DFT results

We ran r2SCAN+rVV10 shifted to the HSE06 gap on PrTeCl (P4/nmm) and found that its n$_{⊥c}$ (λ = 589 nm) is 3.20 and its refractive index along the c axis at 589 nm is 2.90.

We ran r2SCAN+U shifted to the HSE06 gap on NiMoO$_4$·H$_2$O (C2/c) and found that its refractive index at 4° from [001] at a wavelength of 589 nm is 1.92, its refractive index for 589 nm light polarised parallel to the b-axis is 1.95 and its n(589 nm) nearly ⊥ bc is 2.04.

When Sr$_2$ScInS$_5$ (strontium scandium indium sulfide) (Cmc2$_1$) is calculated with r2SCAN shifted to the HSE06 gap, the n$_a$(589 nm) is 2.49, the refractive index for 589 nm light polarised parallel to the b-axis is 2.45 and the refractive index along the c axis at 589 nm is 2.48.

We ran r2SCAN shifted to the HSE06 gap on Ca$_6$Si$_2$NH (P2$_1$/c) and found that its n(589 nm) at 10° from the a axis is 3.96, its refractive index for 589 nm light polarised parallel to the b-axis is 4.01 and its refractive index at 25° from [001] at a wavelength of 589 nm is 4.08.

We ran r2SCAN shifted to the HSE06 gap on TmSc$_3$(BO$_3$)$_4$ (P$\bar{1}$) and found that its 589 nm refractive index along an indicatrix axis inclined at 30° to b is 1.78, its n(589 nm) at 7° from the a axis is 1.84 and its refractive index at 45° from [001] at a wavelength of 589 nm is 1.84.

We ran r2SCAN shifted to the HSE06 gap on SrEuO(BO3) (Pnma) and found that its n$_a$(589 nm) is 1.77, its refractive index for 589 nm light polarised parallel to the b-axis is 1.75 and its refractive index along the c axis at 589 nm is 1.79.

When La$_2$TcO$_5$ (lanthanum technetium oxide) (I4/m) is calculated with r2SCAN shifted to the HSE06 gap, the n$_{⊥c}$ (λ = 589 nm) is 2.56 and the refractive index along the c axis at 589 nm is 2.65.

We ran r2SCAN+U shifted to the HSE06 gap on PbZnNiO$_4$ (lead zinc nickel oxide) (Imma) and found that its n$_a$(589 nm) is 2.27, its refractive index for 589 nm light polarised parallel to the b-axis is 2.27 and its refractive index along the c axis at 589 nm is 2.35.